r²SCAN+rVV10 predicts that MnFeAs(10-10) surface (space group P-62m) (16.1 Å thin film) has a density of states within about 0.2 eV of the Fermi energy of 0.367 states/eV per atom, a spin polarisation near the Fermi level of 30.69 % and a highest spin moment of any atom of 3.752 Bohr magnetons. DFT (r2SCAN) predicts that a neutral Mn-on-Pt antisite (MnPt) (next to 1 Mn and 11 Pt) in MnPt8 (space group I4/mmm) (platinum-rich, 27 atoms/cell) has a formation enthalpy of 0.69 eV. hybrid DFT (HSE06) gives the (11-20) surface of ScAl2 (space group P6/mmm) (8.9 Å film) a workfunction of 4.18 eV. hybrid DFT (HSE06) predicts that La2Ir(10-10) surface (space group P-3m1) (3.6 Å thin film) has a density of states within about 0.2 eV of the Fermi energy of 1.540 states/eV per atom. DFT-LDA gives Rh3Ni4(001) surface (space group I4/mmm) (12.2 Å thin film) a magnetic moment of 0.52 μB per atom. DFT (PBEsol) predicts that a neutral Co-on-Al antisite (CoAl) (site 2 of 3) in CoNi2Al3 (space group P4/mmm) (supercell size: 48 atoms) has a density of states within about 0.4 eV of the Fermi energy of 0.561 states/eV per atom, a spin polarisation near the Fermi level of -6.99 %, a total spin moment ms of the cell of 4.957 Bohr magnetons and a highest spin moment of any atom of 1.514 Bohr magnetons. HSE06+D3(BJ) predicts that Cl substituting for S (site 4 of 4) in PbZnS2 (space group P3m1) (1 in 16) (remark: doubtful: the run may have ended in a false, metastable or unconverged electronic or spin state) has a computed E_LUMO − E_HOMO of 0.000 eV, a total spin moment ms of the cell of 0.500 Bohr magnetons and a highest spin moment of any atom of 0.064 Bohr magnetons. SevenNet-0 (machine-learned potential) gives Si incorporated on the C sublattice (SiC) in Zr3C2S (space group P63/mmc) (1/16 substitution) a substitutional energy of 1.87 eV.